DFT results

cubic Y2O3, point defect Cl_O, charge -1, spin 1, about C1 symmetry, nucleus: Y with 6 O at 2.23 to 2.37 Å, 3.53 Å from the atom with the most spin, mean of 2 alike
functional: PBEsol on HSE06 geometries
remark: hardly checked against measurements for such a metal; the orbital term is left out, and may be large; the isotropic part lacks core polarization
⁸⁹Y isotropic hyperfine coupling constant: -13.0 MHz
anisotropic ⁸⁹Y hyperfine parameter b (A∥ = a + 2b): -1.55 MHz